Simulation summary

[r²SCAN+rVV10] short-circuited Ru/wz-AlN/Ru heterostructure with all layers (0001)-oriented, 8 cation planes thick, hcp Ru strained to fit the film, abrupt single-domain model, with 2/3 N added for each outermost cation at its top interface, polarized toward the top interface, at the interface that the polarization points toward (remark: not checked against measurements): surface density of contacts between the film's N and the electrode's Ru = 24.0 per nm², length of the shortest contact between nitrogen in the film and ruthenium in the electrode = 1.94 Å, average N(film)–Ru(electrode) contact distance = 1.99 Å, surface density of contacts between the film's Al and the electrode's Ru = 8.0 per nm², length of the shortest contact between aluminum in the film and ruthenium in the electrode = 2.87 Å, average Al(film)–Ru(electrode) contact distance = 3.03 Å